Calculated properties

crystal  space group  method  remark  lowest zone-center optical phonon frequency (negative if imaginary) [cm-1]
FePtGa2  P4/mmm  SevenNet-0 (machine-learned potential)  -  77.12
TiSnSe4  P2/m  DFT (LDA)  -  53.26
ordered W0.5Mo0.5O3  Pm  rVV10  -  81.17
ordered In0.5Ga0.5Se  P-3m1  PBE+D3(BJ)  -  18.15
NbMoN2  P-6m2  DFT-PBEsol  -  162.4
iron antimonate (FeSbO4)  I41md  CHGNet 0.3.0 (machine-learned potential)  -  106.7
Zn3SeTe2  P3m1  PET-OMAD-S (machine-learned potential)  -  38.25
Ru2CoNi  Pmmm  MACE-MPA-0 (machine-learned potential)  -  105.9
GaAl3N3P  P3m1  MACE-MPA-0 (machine-learned potential)  -  89.24
TiWMoNi  F-43m  DFT-PBE  -  139.9
ScBiSb2Te6  Pm  PET-OMAD-S+D3(BJ) (machine-learned potential)  -  44.86
HfNiSi2  Pmn21  SevenNet-l3i5 (machine-learned potential)  -  85.98
SnPtS2Se2  Pm  PBE+D3(BJ)  -  91.71
MgZn5O6  P31m  rigid-ion Morse (force field)  -  115.5
ordered Ge2.5Si1.5C  R3m  MACE-MPA-0 (machine-learned potential)  -  40.68
InGaAlAs3  Imm2  PET-OMAD-S (machine-learned potential)  -  53.53
ordered Ta0.6Nb0.4C  Immm  PET-OMat-S (machine-learned potential)  -  85.89
Al3NPAs  P3m1  PET-OMAD-S+D3(BJ) (machine-learned potential)  -  73.39
Na3WMo2O6  C2/m  DFT-PBE  -  17.16
HfSnS4  Imma  PET-OMAD-S (machine-learned potential)  -  41.17
HfTaSi  Fmmm  MACE-MPA-0 (machine-learned potential)  -  70.08
AgCuAl  Imm2  PET-MAD-S 1.6 (machine-learned potential)  doubtful  149.3
Cd2HgSeTe2  P3m1  PET-OMat-S+D3(BJ) (machine-learned potential)  -  16.33
PtPdSi  F-43m  DFT-PBE  -  171.9